wz-GaN:Li,Si with 12.5% Li and 25% Si as percentages of all cation sites, zero external stress, random alloy modelled by one Ga30Si12Li6N48 SQS / DFT (r2SCAN) (remark: not checked against measurements) / static dielectric tensor component ε_11 = ε_22 at constant strain (3 ∥ c): 9.60 / static dielectric constant parallel to c at constant strain, ε_∥^S: 10.56
wz-AlN:In,Y with 16.7% In and 16.7% Y as percentages of all cation sites, zero external stress, random alloy modelled by one Al32In8Y8N48 SQS / DFT-PBEsol / static dielectric tensor component ε_11 = ε_22 at constant strain (3 ∥ c): 10.31 / static dielectric constant parallel to c at constant strain, ε_∥^S: 12.46
In-substituted wurtzite GaN (16.7% cation-site substitution), (0001) film, equibiaxial strain -1%, one SQS realization, cell contents Ga40In8N48 / DFT-PBEsol (remark: not checked against measurements) / static dielectric tensor component ε_11 = ε_22 at constant strain (3 ∥ c): 10.48 / static dielectric constant parallel to c at constant strain, ε_∥^S: 11.79
Lu-substituted wurtzite GaN (25% cation-site substitution), zero external stress, random alloy modelled by one Ga36Lu12N48 SQS / DFT-PBEsol (remark: not checked against measurements) / static dielectric tensor component ε_11 = ε_22 at constant strain (3 ∥ c): 10.86 / static dielectric constant parallel to c at constant strain, ε_∥^S: 13.00
wurtzite GaN in which Mg replaces 12.5% of the cations and 4.17% of the N sites are left vacant for charge compensation, zero external stress, random alloy modelled by one Ga42Mg6N46 SQS / hybrid DFT (HSE06) (remark: not checked against measurements) / static dielectric tensor component ε_11 = ε_22 at constant strain (3 ∥ c): 9.31 / static dielectric constant parallel to c at constant strain, ε_∥^S: 10.49
wurtzite Al0.75Sc0.25N with Y on 12.5% of the cation sites, stress-free, one quasi-random Al30Sc12Y6N48 cell / r2SCAN+rVV10 / static dielectric tensor component ε_11 = ε_22 at constant strain (3 ∥ c): 10.01 / static dielectric constant parallel to c at constant strain, ε_∥^S: 14.22
wz-AlN:Ca,Zr with 25% Ca and 25% Zr as percentages of all cation sites, zero external stress, random alloy modelled by one Al24Ca12Zr12N48 SQS / DFT (r2SCAN) / static dielectric tensor component ε_11 = ε_22 at constant strain (3 ∥ c): 11.29 / static dielectric constant parallel to c at constant strain, ε_∥^S: 15.71
wurtzite AlN doped with 8.33% In on the cation sites, with the dopants aligned in continuous columns along the c axis, unstrained Al44In4N48 supercell / DFT (LDA) / static dielectric tensor component ε_11 = ε_22 at constant strain (3 ∥ c): 8.39 / static dielectric constant parallel to c at constant strain, ε_∥^S: 9.83
wz-GaN:Ca,Ti with 8.33% Ca and 8.33% Ti as percentages of all cation sites, (0001) film, equibiaxial strain -2%, one SQS realization, cell contents Ga40Ca4Ti4N48 / r2SCAN+rVV10 (remark: not checked against measurements) / static dielectric tensor component ε_11 = ε_22 at constant strain (3 ∥ c): 10.23 / static dielectric constant parallel to c at constant strain, ε_∥^S: 12.84
Yb-substituted wurtzite AlN (25% cation-site substitution), zero external stress, random alloy modelled by one Al36Yb12N48 SQS / r2SCAN+rVV10 / static dielectric tensor component ε_11 = ε_22 at constant strain (3 ∥ c): 9.10 / static dielectric constant parallel to c at constant strain, ε_∥^S: 11.68
wurtzite Al0.75Sc0.25N with Y on 8.33% of the cation sites, (0001) film at 0% biaxial strain, one quasi-random Al32Sc12Y4N48 cell / DFT (LDA) (remark: not checked against measurements) / static dielectric tensor component ε_11 = ε_22 at constant strain (3 ∥ c): 10.08 / static dielectric constant parallel to c at constant strain, ε_∥^S: 14.00
La-substituted wurtzite Al0.83Sc0.17N (4.17% cation-site substitution), zero external stress, random alloy modelled by one Al38Sc8La2N48 SQS / DFT-PBEsol / static dielectric tensor component ε_11 = ε_22 at constant strain (3 ∥ c): 10.08 / static dielectric constant parallel to c at constant strain, ε_∥^S: 12.56
wurtzite GaN in which Mg replaces 18.8% of the cations and 6.25% of the N sites are left vacant for charge compensation, zero external stress, random alloy modelled by one Ga39Mg9N45 SQS / hybrid DFT (HSE06) (remark: not checked against measurements) / static dielectric tensor component ε_11 = ε_22 at constant strain (3 ∥ c): 9.02 / static dielectric constant parallel to c at constant strain, ε_∥^S: 10.02
Si,C-codoped wurtzite AlN with 4.17% of the cation sites occupied by Si and 4.17% of the anion sites by C, zero external stress, random alloy modelled by one Al46Si2C2N46 SQS / hybrid DFT (HSE06) / static dielectric tensor component ε_11 = ε_22 at constant strain (3 ∥ c): 7.89 / static dielectric constant parallel to c at constant strain, ε_∥^S: 9.39
Gd-substituted wurtzite GaN (16.7% cation-site substitution), (0001) film, equibiaxial strain -3%, one SQS realization, cell contents Ga40Gd8N48 / DFT (r2SCAN) (remark: not checked against measurements) / static dielectric tensor component ε_11 = ε_22 at constant strain (3 ∥ c): 10.45 / static dielectric constant parallel to c at constant strain, ε_∥^S: 12.03
wurtzite AlN with Zn on 16.7% of the cation sites and Si on 16.7% of the cation sites, (0001) film at -1% biaxial strain, one quasi-random Al32Zn8Si8N48 cell / DFT (r2SCAN) (remark: not checked against measurements) / static dielectric tensor component ε_11 = ε_22 at constant strain (3 ∥ c): 8.35 / static dielectric constant parallel to c at constant strain, ε_∥^S: 9.58